Calculated properties

bare Ta(110), surface Ta atom (bonded to 10 Ta, and to 2 Cl of the adsorbate; 0.1 Å above the adsorbate-free surface's top heavy atom) beside reacted Si2Cl6 (split into ClSi (on Ta), 5 × Cl (on Ta) and Si (on Ta)), coverage 0.81 per nm² by r²SCAN ΔSCF on r²SCAN+rVV10 geometries (remark: its lab check passed, but had no case like this; other products may be lower) => core-level Ta 4f7/2 binding energy (from the Fermi level, calibrated to one measured line) 22.20 eV, core-level Ta 4f7/2 binding-energy shift (relative to the substrate's own line) 0.64 eV, initial-state part of the Ta 4f7/2 shift (relative to the substrate's own line) 0.72 eV, final-state (screening) part of the Ta 4f7/2 shift (relative to the substrate's own line) -0.08 eV
bare θ-TaN(0001), ending in Ta, surface Ta atom (bonded to H and 3 N, and to O of the adsorbate; level with the adsorbate-free surface's top heavy atom; one of 2 alike) beside reacted EtOH (split into C2H5O (on Ta) and H (on Ta)), coverage 1.12 per nm² by RPBE ΔSCF on r²SCAN+rVV10 geometries (remark: its lab check passed, but had no case like this; the surface is metastable, as it has a lower form; its calibration, in a metal, may not carry over; other products may be lower) => core-level Ta 4f7/2 binding energy (from the Fermi level, calibrated to one measured line) 23.01 eV
hydroxylated h-La2O3(0001) with 10.0 OH nm⁻², Ta atom (in C8H24N4Ta; bonded to 4 N, and to 2 O of the surface) of the adsorbed product of the step O-H* + Ta(NMe2)5 → O-Ta(NMe2)4* + HNMe2, areal coverage of 0.83 per square nanometer by HSE06 ΔSCF on r²SCAN+rVV10 geometries (remark: its lab check passed, but had no case like this; one of several forms of this termination; the surface is metastable, as it has a lower form; its calibration, in a metal, may not carry over; the product may have lower forms; a little less sure, as it converged slowly; less sure for a transition metal in a compound) => core-level Ta 4f7/2 binding energy (from the vacuum level of the adsorbate-free surface, calibrated to one measured line) 28.38 eV
dimerized Si(100) (2×1) with a monolayer of H, one on each dimer atom, Ta atom (in a molecule with no bond to the surface; bonded to 5 N) of intact adsorbed Ta(NMe2)5, areal coverage of 0.85 per square nanometer by HSE06 ΔSCF on r²SCAN+rVV10 geometries (remark: its lab check passed, but had no case like this; its calibration, in a metal, may not carry over; less sure for a transition metal in a compound) => core-level Ta 4f7/2 binding energy (from the vacuum level of the adsorbate-free surface, calibrated to one measured line) 28.62 eV
α-cristobalite SiO2(101) with 4.9 single silanols per nm², Ta atom (in C8H24N4O3Ta; bonded to 4 N and O, and to O of the surface) of the adsorbed product of the step O-Ta(NMe2)4* + O3 → O-Ta(NMe2)3(NMeCH2-OOOH)* (earlier: Ta(NMe2)5 binds at O-H and loses NMe2 as HNMe2), coverage 0.61 per nm² by r²SCAN ΔSCF on r²SCAN+rVV10 geometries (remark: its lab check passed, but had no case like this; its calibration, in a metal, may not carry over; the product may have lower forms; less sure for a transition metal in a compound) => core-level Ta 4f7/2 binding energy (from the vacuum level of the adsorbate-free surface, calibrated to one measured line) 30.61 eV